{"formula": "RuZnRbCl6", "sg": "P312", "xc": "r2SCAN+rVV10", "conduction-band density-of-states effective mass [m_e]": 9.2, "effective DOS Nc (T = 300 K) [per cm³]": 7e+20, "gap to the next-higher conduction band in the same spin channel [eV]": 0.00, "energy separation to the opposite-spin conduction band minimum [eV]": 1.39, "hole effective mass [m_e]": 16, "effective hole mass for density of states calculations [m_e]": 8.4}